At the r2SCAN level, cubic Hf3SbN in Pm-3m, no. 221 shows a formation energy of -0.73 eV/atom.
According to PET-MAD-S 1.6+D3(BJ) (machine-learned potential), MgHgCdS3 in P3m1 has a lowest optical phonon at the zone centre (negative if imaginary) of 19.16 cm⁻¹.
According to MS-PBEl, monoclinic Ag2Al2S3Te in C2, no. 5 has a formation energy of -0.63 eV/atom.
At the PBEsol level, orthorhombic Hf5C4As in Immm, no. 71 shows a volume of 13.6 Å³/atom.
According to HSE06, tetragonal BaSr2Ti3O9 in P4/mmm, no. 123 (+0.5% biaxial strain in the (100) plane) has a theoretical smallest direct gap of 3.425 eV.
According to SevenNet-0 (machine-learned potential), tetragonal Sn3SeTe2 in I4/mmm, no. 139 (at 2 GPa) has a volume of 29.8 Å³/atom.
At the r2SCAN+rVV10 level, orthorhombic Ta3NbW2Ru2 in Pmm2, no. 25 shows a density of states within about 0.2 eV of the Fermi level of 0.368 states/eV per atom.
At the HSE06 level, cubic FeCo2Pb in Fm-3m, no. 225 (on the lattice of FeCo2Ga) shows a bulk modulus of 318 GPa.